Calculated properties

Calculations on a Zn atom (bonded to 5 O; to 4 O without the defect; 2.51 Å from the defect) at interstitial H (charge +1; as a hydroxyl; nearest metals Zn at 2.4 Å, Zn at 2.5 Å, Zn at 2.6 Å, Zn at 2.8 Å and Zn at 2.9 Å) in amorphous In-Ga-Zn-O (In:Ga:Zn = 1:3:6) with LAK on r²SCAN geometries (remark: such values missed their lab check; a learned potential made the glass; includes a lasting rearrangement of the glass) yield a quadrupole coupling C_Q of ⁶⁷Zn of 21.8 MHz.
Calculations on a Zn atom (bonded to 4 O at 1.93 to 2.13 Å) (the lower in coupling of 2 such) in a-InGaZnO4 (cooling rate 3 K/ps) (sample 2, generated by quenching, no defect introduced) with LAK on r²SCAN geometries (remark: such values missed their lab check; a learned potential made the glass) yield a quadrupole coupling C_Q of ⁶⁷Zn of 22.4 MHz.